First-principles data

gaseous [Y(SiH3)3]2 by PBE0-D3(BJ) => shortest Y-Si distance, centre to ligand 2.891 Å, longest Y–Si distance from central atom to ligand 2.986 Å, IAO partial charge of the central Y atom 0.86 e, QTAIM atomic charge q(Y) at the central atom 1.78 e, d(M···M), M = central atom 3.176 Å